First-principles data

When Rb3Zn2F9 in R-3c, No. 167 is calculated with r2SCAN, the quadrupole coupling size (Zn) is 1.07 MHz and the highest NQR line (Zn) is 0.322 MHz. When Cs2NaFe(CN)6 in P21/c is calculated with r2SCAN, the quadrupole coupling size (Na) is 0.416 MHz, the highest NQR line (Na) is 0.233 MHz, the field gradient Vzz (Fe) is 12.2 ×10²¹ V/m² and the field gradient's asymmetry (Fe) is 0.10. We ran r2SCAN+U on BaMnF5 in P212121, No. 19 and found that its quadrupole coupling size (Mn) is 44.8 MHz and its highest NQR line (Mn) is 13.2 MHz. We ran r2SCAN+rVV10 on InSbBr4 in C2/c, No. 15 and found that its quadrupole coupling size (Sb) is 214 MHz and its highest NQR line (Sb) is 63.0 MHz.